At the harmonic transition-state theory on RPBE//rev-vdW-DF2 level, the surface reaction CH3C(C)CHC(CH2)CH3(ads) + O(ads) → CH3C(C)CHC(CH)CH3(ads) + OH(ads) on Ru(0001) shows a log10 of the forward rate constant in site⁻¹ s⁻¹ at 200 °C and unit coverages of -2.1, a log10 of the forward rate constant in site⁻¹ s⁻¹ at 300 °C and unit coverages of 0.6, a log10 of the forward rate constant in site⁻¹ s⁻¹ at 400 °C and unit coverages of 2.5 and a common logarithm of the rate constant of the back reaction in s⁻¹ per site, at 300 °C and unit coverages of 1.5.
According to harmonic transition-state theory on RPBE//rev-vdW-DF2, MoO2Br(ads) → MoO2(ads) + Br(ads) on the Mo(321) surface has a log₁₀ of the forward rate constant kf (s⁻¹) at 200 °C of 11.5, a log₁₀ of the forward rate constant kf (s⁻¹) at 300 °C of 11.6, a log₁₀ of the forward rate constant kf (s⁻¹) at 400 °C of 11.8 and a common logarithm of the rate constant of the back reaction in s⁻¹ per site, at 300 °C and unit coverages of 2.8.
At the harmonic transition-state theory on rev-vdW-DF2 level, the reaction Rh(C2H4)(Cp)* → Rh(Cp)* + C2H4* on Rh(211) (remark: this method missed its lab check on barriers) shows a log₁₀ of the forward rate constant kf (s⁻¹) at 200 °C of 10.9, a log₁₀ of the forward rate constant kf (s⁻¹) at 300 °C of 11.3, a log₁₀ of the forward rate constant kf (s⁻¹) at 400 °C of 11.7 and a common logarithm of the rate constant of the back reaction in s⁻¹ per site, at 300 °C and unit coverages of 4.0.